Calculated properties

Formula & Symmetry & Case & Method & Result \\
\hline
B11 TiAu & P4/nmm & 300 K & r2SCAN & ω at 50% κ$_{ph}$ accumulation 56 1/cm; ω at 90% κ$_{ph}$ accumulation 114 1/cm \\
Ag$_{3}$PO$_{4}$ & Pmn2$_{1}$ & - & r2SCAN & isotropic average of the electronic dielectric tensor 4.03 \\